Computed values

Calculations on Hf2Ti2C3 [C2/m] with r²SCAN yield an average volume per atom of 13 Å^3/atom. Calculations on Al1 Hf1 Pd6 [Cmmm, orthorhombic] (ordered, space group P4/mmm) with GGA-PBEsol yield an average volume per atom of 15 Å^3/atom. Calculations on Ag1 Cs2 F6 Rh1 [Fm-3m, cubic] with LDA+U yield a conduction-band effective mass of 0.93 m0. Calculations on C5 Si3 W2 [Imm2, orthorhombic] with MACE-MPA-0 (machine-learned potential) yield an enthalpy of formation of 0.2 eV/atom.